RuCrSb2 (ruthenium chromium antimonide) (space group Pmc2_1, No. 26) / SevenNet-0 (machine-learned potential) / B_0: 83 GPa
Ba5Hf4Te13 (barium hafnium telluride) (space group I4/mmm, No. 139) / DFT-LDA / D(E) averaged from about 0.4 eV below to about 0.4 eV above E_F: 0.200 states/eV per atom